bismuth telluroiodide (BiTeI) (P3m1) was studied in HSE06@PBE, where its calculated smallest direct gap equals 1.700 eV. Experiment gives BiTeI (P-3m1) a band gap of 0.38 eV.
Within DFT (PBEsol), a neutral F vacancy (site 1 of 4) in AlF3 (Cmcm) (24-atom cell) is found to have a mean outward shift of the defect site's first shell of neighbours of -0.036 Å and a largest shift of a host atom of 0.128 Å.